{"formula": "2H-MoTe2 (space group P63/mmc) with Ta replacing 4.17% of the Mo atoms (5.4×10²⁰ cm⁻³)", "case": "layered bulk, neutral dopants in a periodic supercell, undoped r2SCAN+rVV10 lattice parameters, without SOC", "xc": "LAK on r2SCAN+rVV10 geometries", "remark": "the same calculation in HSE06 missed its lab check", "calculated E_g(charged) − E_g(neutral) for the undoped host with as many holes in jellium [eV]": -0.001}
{"formula": "GaAs (space group F-43m) doped with 6.9×10²⁰ cm⁻³ Hg occupying 3.12% of the Ga sublattice", "case": "periodically repeated neutral dopants, lattice constants fixed at the undoped r2SCAN values, no SOC", "xc": "TASK on r2SCAN geometries", "remark": "the same calculation in HSE06 missed its lab check", "calculated E_g(charged) − E_g(neutral) for the undoped host with as many holes in jellium [eV]": 0.009, "upward shift of the absorption onset energy (pristine host, same hole density, uniform neutralising background) [eV]": 0.429, "optical effective mass of the undoped host with the same number of holes in a jellium background [m_0]": 0.402, "bare plasma frequency ω_p of the pristine host at equal hole density in a uniform neutralising background [eV]": 1.54}
{"formula": "Zn2SnO4 (P4122) with Si on 3.12% of the Zn sites (7.7×10²⁰ cm⁻³)", "case": "periodic array of neutral dopants, site beside 4 O, at the undoped r2SCAN lattice, site symmetry 2, no spin-orbit coupling", "xc": "TASK on r2SCAN geometries", "remark": "the same calculation in HSE06 missed its lab check; another form is close in energy, and other methods may prefer it", "calculated electron-induced band gap change in the pristine host (jellium model, equal carrier density) [eV]": -0.054, "increase in the optical gap ΔE_g,opt (undoped host, equal electron density in jellium) [eV]": 1.244, "optical mass of the pristine host at the same free-electron density with compensating jellium [m_0]": 0.482, "intraband plasma frequency of the pure host at equal electron doping with a homogeneous neutralizing background [eV]": 2.10}
{"formula": "AlAs (F-43m) with Be on 1.56% of the Al sites (3.4×10²⁰ cm⁻³)", "case": "periodic array of neutral dopants, at the undoped r2SCAN lattice, no spin-orbit coupling", "xc": "r2SCAN", "remark": "the same calculation in HSE06 missed its lab check", "calculated E_g(charged) − E_g(neutral) for the undoped host with as many holes in jellium [eV]": 0.012, "optical effective mass of the undoped host with the same number of holes in a jellium background [m_0]": 0.540, "bare plasma frequency ω_p of the pristine host at equal hole density in a uniform neutralising background [eV]": 0.934}
{"formula": "Be-doped AlP (F-43m, 6.25% of Al sites substituted, 1.5×10²¹ cm⁻³)", "case": "periodically repeated neutral dopants, lattice constants fixed at the undoped r2SCAN values, no SOC", "xc": "HSE06 on r2SCAN geometries", "remark": "this method missed its lab check", "calculated E_g(charged) − E_g(neutral) for the undoped host with as many holes in jellium [eV]": 0.023, "optical effective mass of the undoped host with the same number of holes in a jellium background [m_0]": 0.637, "bare plasma frequency ω_p of the pristine host at equal hole density in a uniform neutralising background [eV]": 1.81}
{"formula": "BP (F-43m) with Te on 3.12% of the P sites (1.3×10²¹ cm⁻³)", "case": "periodic array of neutral dopants, at the undoped r2SCAN lattice, no spin-orbit coupling", "xc": "HSE06 on r2SCAN geometries", "remark": "this method missed its lab check", "calculated electron-induced band gap change in the pristine host (jellium model, equal carrier density) [eV]": -0.033, "optical mass of the pristine host at the same free-electron density with compensating jellium [m_0]": 0.407, "intraband plasma frequency of the pure host at equal electron doping with a homogeneous neutralizing background [eV]": 2.13}
{"formula": "substitutionally Ce-doped MgZnO2 (Pmc21, 12.5% of Zn sites, 2.6×10²¹ cm⁻³)", "case": "atomically ordered alloy, neutral dopants on a regular lattice, r2SCAN cell of the dopant-free crystal, SOC off", "xc": "LAK on r2SCAN geometries", "remark": "the same calculation in HSE06 missed its lab check", "calculated electron-induced band gap change in the pristine host (jellium model, equal carrier density) [eV]": -0.029, "increase in the optical gap ΔE_g,opt (undoped host, equal electron density in jellium) [eV]": 1.556, "optical mass of the pristine host at the same free-electron density with compensating jellium [m_0]": 0.595, "intraband plasma frequency of the pure host at equal electron doping with a homogeneous neutralizing background [eV]": 2.48}
{"formula": "α-Ga2O3 (R-3c) with Si on 3.12% of the Ga sites (1.3×10²¹ cm⁻³)", "case": "periodic array of neutral dopants, at the undoped r2SCAN lattice, no spin-orbit coupling", "xc": "TASK on r2SCAN geometries", "remark": "the same calculation in HSE06 missed its lab check", "calculated electron-induced band gap change in the pristine host (jellium model, equal carrier density) [eV]": -0.036, "optical mass of the pristine host at the same free-electron density with compensating jellium [m_0]": 0.445, "intraband plasma frequency of the pure host at equal electron doping with a homogeneous neutralizing background [eV]": 2.00}
{"formula": "Se-doped BP (F-43m, 3.12% of P sites substituted, 1.3×10²¹ cm⁻³)", "case": "periodically repeated neutral dopants, lattice constants fixed at the undoped r2SCAN values, no SOC", "xc": "LAK on r2SCAN geometries", "remark": "the same calculation in HSE06 missed its lab check", "calculated electron-induced band gap change in the pristine host (jellium model, equal carrier density) [eV]": -0.011, "optical mass of the pristine host at the same free-electron density with compensating jellium [m_0]": 0.416, "intraband plasma frequency of the pure host at equal electron doping with a homogeneous neutralizing background [eV]": 2.11}
{"formula": "InAlP2 (P-4m2) doped with cadmium to 3.4×10²⁰ cm⁻³ (3.12% of the aluminum sites)", "case": "atomically ordered alloy, neutral dopants on a regular lattice, r2SCAN cell of the dopant-free crystal, SOC off", "xc": "LAK on r2SCAN geometries", "remark": "the same calculation in HSE06 missed its lab check", "calculated E_g(charged) − E_g(neutral) for the undoped host with as many holes in jellium [eV]": 0.012, "optical effective mass of the undoped host with the same number of holes in a jellium background [m_0]": 0.637, "bare plasma frequency ω_p of the pristine host at equal hole density in a uniform neutralising background [eV]": 0.858}
{"formula": "BP (space group F-43m) doped with 6.7×10²⁰ cm⁻³ C occupying 1.56% of the B sublattice", "case": "periodically repeated neutral dopants, lattice constants fixed at the undoped r2SCAN values, no SOC", "xc": "r2SCAN", "remark": "the same calculation in HSE06 missed its lab check", "calculated electron-induced band gap change in the pristine host (jellium model, equal carrier density) [eV]": -0.005, "optical mass of the pristine host at the same free-electron density with compensating jellium [m_0]": 0.376, "intraband plasma frequency of the pure host at equal electron doping with a homogeneous neutralizing background [eV]": 1.57}
{"formula": "ZnSe (F-43m) with I on 3.12% of the Se sites (6.9×10²⁰ cm⁻³)", "case": "periodic array of neutral dopants, at the undoped r2SCAN lattice, no spin-orbit coupling", "xc": "LAK on r2SCAN geometries", "remark": "the same calculation in HSE06 missed its lab check", "calculated electron-induced band gap change in the pristine host (jellium model, equal carrier density) [eV]": -0.006}
{"formula": "ZnTe (space group F-43m) doped with 5.6×10²⁰ cm⁻³ Sb occupying 3.12% of the Te sublattice", "case": "periodic impurity array (q = 0), undoped r2SCAN+rVV10 latt. params., w/o SOC", "xc": "r2SCAN", "remark": "the same calculation in HSE06 missed its lab check", "calculated E_g(charged) − E_g(neutral) for the undoped host with as many holes in jellium [eV]": 0.010, "upward shift of the absorption onset energy (pristine host, same hole density, uniform neutralising background) [eV]": 0.300, "optical effective mass of the undoped host with the same number of holes in a jellium background [m_0]": 0.525, "bare plasma frequency ω_p of the pristine host at equal hole density in a uniform neutralising background [eV]": 1.21}
{"formula": "BAs (space group F-43m) doped with 5.7×10²⁰ cm⁻³ Ge occupying 1.56% of the B sublattice", "case": "periodically repeated neutral dopants, lattice constants fixed at the undoped r2SCAN values, no SOC", "xc": "HSE06 on r2SCAN geometries", "remark": "this method missed its lab check", "calculated electron-induced band gap change in the pristine host (jellium model, equal carrier density) [eV]": -0.019, "optical mass of the pristine host at the same free-electron density with compensating jellium [m_0]": 0.323, "intraband plasma frequency of the pure host at equal electron doping with a homogeneous neutralizing background [eV]": 1.56}
{"formula": "AlAs (F-43m) with Se on 1.56% of the As sites (3.4×10²⁰ cm⁻³)", "case": "periodic array of neutral dopants, at the undoped r2SCAN lattice, no spin-orbit coupling", "xc": "HSE06 on r2SCAN geometries", "remark": "this method missed its lab check", "calculated electron-induced band gap change in the pristine host (jellium model, equal carrier density) [eV]": -0.023, "optical mass of the pristine host at the same free-electron density with compensating jellium [m_0]": 0.362, "intraband plasma frequency of the pure host at equal electron doping with a homogeneous neutralizing background [eV]": 1.14}
{"formula": "2H-MoTe2 (P63/mmc) with Sb on 1% of the Te sites (2.6×10²⁰ cm⁻³)", "case": "bulk layered crystal, periodic array of neutral dopants, at the undoped r2SCAN+rVV10 lattice, no spin-orbit coupling", "xc": "TASK on r2SCAN+rVV10 geometries", "remark": "the same calculation in HSE06 missed its lab check", "calculated E_g(charged) − E_g(neutral) for the undoped host with as many holes in jellium [eV]": 0.002}
{"formula": "heavily doped InGaZnO4 (R3m) in which 1.4×10²¹ bromine atoms per cm³ replace 2.78% of the oxygen atoms", "case": "layered host with Ga and Zn in separate planes, neutral periodic dopants, site surrounded by 1 Ga and 3 Zn, undoped r2SCAN lattice kept, Wyckoff site symmetry m, no SOC", "xc": "HSE06 on r2SCAN geometries", "remark": "this method missed its lab check", "calculated electron-induced band gap change in the pristine host (jellium model, equal carrier density) [eV]": -0.130, "increase in the optical gap ΔE_g,opt (undoped host, equal electron density in jellium) [eV]": 1.257, "optical mass of the pristine host at the same free-electron density with compensating jellium [m_0]": 0.443, "intraband plasma frequency of the pure host at equal electron doping with a homogeneous neutralizing background [eV]": 2.06}
{"formula": "Si3Ge (P-4m2) doped with gallium to 1.9×10²⁰ cm⁻³ (1.56% of the germanium sites)", "case": "atomically ordered alloy, neutral dopants on a regular lattice, r2SCAN cell of the dopant-free crystal, SOC off", "xc": "r2SCAN", "remark": "the same calculation in HSE06 missed its lab check", "calculated E_g(charged) − E_g(neutral) for the undoped host with as many holes in jellium [eV]": 0.004, "optical effective mass of the undoped host with the same number of holes in a jellium background [m_0]": 0.315, "bare plasma frequency ω_p of the pristine host at equal hole density in a uniform neutralising background [eV]": 0.908}
{"formula": "substitutionally I-doped w-CdSe (P6₃mc), I_Se at 2.78% site fraction of the Se sublattice, 4.9×10²⁰ cm⁻³", "case": "periodic impurity array (q = 0), undoped r2SCAN+rVV10 latt. params., w/o SOC", "xc": "HSE06 on r2SCAN geometries", "remark": "this method missed its lab check", "calculated electron-induced band gap change in the pristine host (jellium model, equal carrier density) [eV]": -0.058, "increase in the optical gap ΔE_g,opt (undoped host, equal electron density in jellium) [eV]": 1.222, "optical mass of the pristine host at the same free-electron density with compensating jellium [m_0]": 0.312, "intraband plasma frequency of the pure host at equal electron doping with a homogeneous neutralizing background [eV]": 1.47}
{"formula": "InSb (space group F-43m) doped with 4.5×10²⁰ cm⁻³ Te occupying 3.12% of the Sb sublattice", "case": "periodic impurity array (q = 0), undoped r2SCAN+rVV10 latt. params., w/o SOC", "xc": "LAK on r2SCAN geometries", "remark": "the same calculation in HSE06 missed its lab check", "calculated electron-induced band gap change in the pristine host (jellium model, equal carrier density) [eV]": -0.005}
{"formula": "CdTe (space group F-43m) doped with 9.0×10²⁰ cm⁻³ Cl occupying 6.25% of the Te sublattice", "case": "periodic impurity array (q = 0), undoped r2SCAN+rVV10 latt. params., w/o SOC", "xc": "r2SCAN", "remark": "the same calculation in HSE06 missed its lab check", "calculated electron-induced band gap change in the pristine host (jellium model, equal carrier density) [eV]": -0.020}
{"formula": "heavily doped InGaZnO4 (R3m) in which 1.4×10²¹ tantalum atoms per cm³ replace 11.1% of the gallium atoms", "case": "non-SOC calculation, crystal with distinct Ga and Zn layers, ordered array of charge-neutral dopants, local symmetry C_s, undoped lattice constants from r2SCAN", "xc": "LAK on r2SCAN geometries", "remark": "the same calculation in HSE06 missed its lab check; another form is close in energy, and other methods may prefer it", "calculated electron-induced band gap change in the pristine host (jellium model, equal carrier density) [eV]": 0.033, "increase in the optical gap ΔE_g,opt (undoped host, equal electron density in jellium) [eV]": 1.894, "optical mass of the pristine host at the same free-electron density with compensating jellium [m_0]": 0.623, "intraband plasma frequency of the pure host at equal electron doping with a homogeneous neutralizing background [eV]": 2.46}
{"formula": "InAlP2 (P-4m2) doped with zinc to 6.8×10²⁰ cm⁻³ (6.25% of the aluminum sites)", "case": "atomically ordered alloy, neutral dopants on a regular lattice, r2SCAN cell of the dopant-free crystal, SOC off", "xc": "TASK on r2SCAN geometries", "remark": "the same calculation in HSE06 missed its lab check; the band edge that is followed isn't the host's outermost in this method", "calculated E_g(charged) − E_g(neutral) for the undoped host with as many holes in jellium [eV]": 0.032}
{"formula": "InGaZnO4 (R3m) with Y on 6.25% of the Zn sites (7.7×10²⁰ cm⁻³)", "case": "crystal with Ga and Zn in separate layers, periodic array of neutral dopants, at the undoped r2SCAN lattice, no spin-orbit coupling", "xc": "r2SCAN", "remark": "the same calculation in HSE06 missed its lab check", "calculated electron-induced band gap change in the pristine host (jellium model, equal carrier density) [eV]": -0.001, "increase in the optical gap ΔE_g,opt (undoped host, equal electron density in jellium) [eV]": 1.007, "optical mass of the pristine host at the same free-electron density with compensating jellium [m_0]": 0.390, "intraband plasma frequency of the pure host at equal electron doping with a homogeneous neutralizing background [eV]": 1.65}
{"formula": "AlAs (F-43m) with Te on 6.25% of the As sites (1.4×10²¹ cm⁻³)", "case": "periodic array of neutral dopants, at the undoped r2SCAN lattice, no spin-orbit coupling", "xc": "TASK on r2SCAN geometries", "remark": "the same calculation in HSE06 missed its lab check", "calculated electron-induced band gap change in the pristine host (jellium model, equal carrier density) [eV]": -0.101, "optical mass of the pristine host at the same free-electron density with compensating jellium [m_0]": 0.408, "intraband plasma frequency of the pure host at equal electron doping with a homogeneous neutralizing background [eV]": 2.15}
{"formula": "S-doped BAs (F-43m, 6.25% of As sites substituted, 2.3×10²¹ cm⁻³)", "case": "periodically repeated neutral dopants, lattice constants fixed at the undoped r2SCAN values, no SOC", "xc": "HSE06 on r2SCAN geometries", "remark": "this method missed its lab check", "calculated electron-induced band gap change in the pristine host (jellium model, equal carrier density) [eV]": -0.066, "optical mass of the pristine host at the same free-electron density with compensating jellium [m_0]": 0.386, "intraband plasma frequency of the pure host at equal electron doping with a homogeneous neutralizing background [eV]": 2.86}
{"formula": "anatase TiO2 (I41/amd) with Cl on 3.12% of the O sites (1.8×10²¹ cm⁻³)", "case": "periodic array of neutral dopants, at the undoped r2SCAN lattice, site symmetry m, no spin-orbit coupling", "xc": "LAK on r2SCAN geometries", "remark": "the same calculation in HSE06 missed its lab check", "calculated electron-induced band gap change in the pristine host (jellium model, equal carrier density) [eV]": 0.086, "optical mass of the pristine host at the same free-electron density with compensating jellium [m_0]": 1.14, "intraband plasma frequency of the pure host at equal electron doping with a homogeneous neutralizing background [eV]": 1.49}
{"formula": "GaAlAs2 (P-4m2) doped with cadmium to 3.4×10²⁰ cm⁻³ (3.12% of the aluminum sites)", "case": "atomically ordered alloy, neutral dopants on a regular lattice, r2SCAN cell of the dopant-free crystal, SOC off", "xc": "r2SCAN", "remark": "the same calculation in HSE06 missed its lab check", "calculated E_g(charged) − E_g(neutral) for the undoped host with as many holes in jellium [eV]": 0.007, "upward shift of the absorption onset energy (pristine host, same hole density, uniform neutralising background) [eV]": 0.173, "optical effective mass of the undoped host with the same number of holes in a jellium background [m_0]": 0.469, "bare plasma frequency ω_p of the pristine host at equal hole density in a uniform neutralising background [eV]": 1.00}
{"formula": "Ge-doped BP (F-43m, 6.25% of P sites substituted, 2.7×10²¹ cm⁻³)", "case": "periodically repeated neutral dopants, lattice constants fixed at the undoped r2SCAN values, no SOC", "xc": "LAK on r2SCAN geometries", "remark": "the same calculation in HSE06 missed its lab check", "calculated E_g(charged) − E_g(neutral) for the undoped host with as many holes in jellium [eV]": 0.041, "optical effective mass of the undoped host with the same number of holes in a jellium background [m_0]": 0.450, "bare plasma frequency ω_p of the pristine host at equal hole density in a uniform neutralising background [eV]": 2.86}
{"formula": "Be_B-doped cubic BN (F-43m) at 1.56% B-site occupancy (1.3×10^21 cm^-3)", "case": "periodically repeated neutral dopants, lattice constants fixed at the undoped r2SCAN values, no SOC", "xc": "TASK on r2SCAN geometries", "remark": "the same calculation in HSE06 missed its lab check", "calculated E_g(charged) − E_g(neutral) for the undoped host with as many holes in jellium [eV]": 0.029, "optical effective mass of the undoped host with the same number of holes in a jellium background [m_0]": 0.674, "bare plasma frequency ω_p of the pristine host at equal hole density in a uniform neutralising background [eV]": 1.65}
{"formula": "Cu-doped ZnTe (F-43m, 6.25% of Zn sites substituted, 1.1×10²¹ cm⁻³)", "case": "periodic impurity array (q = 0), undoped r2SCAN+rVV10 latt. params., w/o SOC", "xc": "r2SCAN", "remark": "the same calculation in HSE06 missed its lab check", "calculated E_g(charged) − E_g(neutral) for the undoped host with as many holes in jellium [eV]": 0.020, "upward shift of the absorption onset energy (pristine host, same hole density, uniform neutralising background) [eV]": 0.472, "optical effective mass of the undoped host with the same number of holes in a jellium background [m_0]": 0.547, "bare plasma frequency ω_p of the pristine host at equal hole density in a uniform neutralising background [eV]": 1.67}
{"formula": "SiGe (space group F-43m) doped with 7.3×10²⁰ cm⁻³ Be occupying 3.12% of the Ge sublattice", "case": "atomically ordered alloy, neutral dopants on a regular lattice, r2SCAN cell of the dopant-free crystal, SOC off", "xc": "LAK on r2SCAN geometries", "remark": "the same calculation in HSE06 missed its lab check", "calculated E_g(charged) − E_g(neutral) for the undoped host with as many holes in jellium [eV]": 0.030, "optical effective mass of the undoped host with the same number of holes in a jellium background [m_0]": 0.365, "bare plasma frequency ω_p of the pristine host at equal hole density in a uniform neutralising background [eV]": 2.35}